compound; space group; case; method; remark; result
Ni12CoFe2Mn; No. 166; -; PET-OMat-S (machine-learned potential); without LO-TO splitting; ω_max(Γ) 295 cm⁻¹
Al2GaN3; No. 8; -; PBE; -; "minimum first-shell distance around Ga 1.957 Å; largest Ga–ligand distance in the first coordination shell 1.980 Å"
ZnCaCl4; -; 2D form; PBE+D4; -; calculated smallest direct gap 4.327 eV
cuprous oxide (Cu2O); No. 224; (001) plane strained biaxially by -1.2%; PET-OMAD-S (machine-learned potential); -; "strain energy per atom -0.039 meV/atom; direction-averaged in-plane stress σ_ip (positive for tension) 0.050 GPa"
Ge6TeSe5; No. 8; -1.2% [001] uniaxial strain; PBEsol; -; "strain energy per atom 0.902 meV/atom; applied uniaxial stress (σ > 0 for tension) -0.993 GPa"
CoNiCuSn; P21/m; +1.5% uniaxial strain along [001]; vdW-DF-cx; -; magnetic moment per atom 0.31 Bohr magnetons per atom
Mo2Se3Te; No. 156; (0001) plane strained biaxially by +0.8%; PBE+D3(BJ); -; (0001) out-of-plane strain -0.332 %
PtTaSi2; No. 31; -; PET-MAD-S 1.6 (machine-learned potential); without LO-TO splitting; ω_max(Γ) 378 cm⁻¹
Al4PSbAs2; No. 82; (001) plane strained biaxially by +0.8%; GLLB-SC; -; calculated E_g 2.02 eV
NiCo2FeB4; No. 6; -; PET-OMat-S (machine-learned potential); -; volume 7.8 Å3/atom
TiCsBr3; No. 194; +2% [1-100] uniaxial strain; PBE; -; "DOS within ~0.2 eV of E_F 0.730 states/eV per atom; spin polarisation in the vicinity of the Fermi level 82.65 %; largest local magnetic moment (spin contribution) 1.151 μ_B; strain energy per atom 0.415 meV/atom; applied uniaxial stress (σ > 0 for tension) 0.300 GPa"
erbium monosulfide (ErS); No. 216; (001) biaxial strain, ε_∥ = -2.25%, ε_⊥ = 0; PBE; -; "DOS within ~0.2 eV of E_F 2.745 states/eV per atom; average Fermi velocity 0.678 10⁵ m/s; spin polarisation in the vicinity of the Fermi level -77.90 %; largest local magnetic moment (spin contribution) 2.327 μ_B; strain energy per atom -3.516 meV/atom; direction-averaged in-plane stress σ_ip (positive for tension) -2.349 GPa"
Ni2TeO; No. 123; -; PBE; not the ground state; magnetic moment per atom 0.26 Bohr magnetons per atom
Bi3Sb5; No. 8; Cm configuration, 42% heteroatomic pairs; r²SCAN; doubtful: it includes the strain energy of another functional's geometry; ΔE_f 0.01 eV atom⁻¹
γ-HMnO2; -; P = 8 GPa; PBEsol; doubtful: the gap is so narrow that the bands may be inverted; reciprocal of the direction-averaged inverse hole effective mass 1.101 mₑ
TiHfPb2O6; No. 99; +1% [001] uniaxial strain; PBEsol; -; "a 5.617 Å; cell length c 4.230 Å; volumetric mass density 9.168 g/cm3; ⟨d_NN⟩ 2.042 Å; minimum first-shell distance around Hf 1.987 Å; largest Hf–ligand distance in the first coordination shell 2.243 Å"
SiO2; Cc; -1.5% uniaxial strain along [100]; PBEsol; doubtful; reciprocal of the direction-averaged inverse hole effective mass 2.148 mₑ
InH2F; No. 123; -; PBE; -; "DOS within ~0.2 eV of E_F 0.070 states/eV per atom; isotropic shear modulus μ (Hill approximation) 26.50 GPa; Young's modulus (Voigt–Reuss–Hill average) 68.23 GPa; c11 110.9 GPa; c12 12.83 GPa; c13 9.43 GPa"
hexagonal Gd2O3; P-3m1; -0.5% biaxial strain in the (0001) plane; PBEsol; -; "largest local magnetic moment (spin contribution) 6.777 μ_B; strain energy per atom 0.695 meV/atom; direction-averaged in-plane stress σ_ip (positive for tension) -1.397 GPa"
Nb2LiO5; No. 65; +2.25% [010] uniaxial strain; optB88-vdW; -; volume 12.6 Å3/atom
Au8HfCaSb4; No. 12; -; PBE; -; ΔE_f -0.18 eV atom⁻¹
Pb4GeSe3Te2; No. 8; keeping the Pb4SnSe3Te2 lattice; PBE; -; reciprocal of the direction-averaged inverse hole effective mass 0.206 mₑ
Cd6Se5Te; No. 8; -; Stillinger-Weber (force field); -; incompressibility 51 GPa
MnFe2Co4Ni5; Pmmm; -; vdW-DF; -; magnetic moment per atom 1.36 Bohr magnetons per atom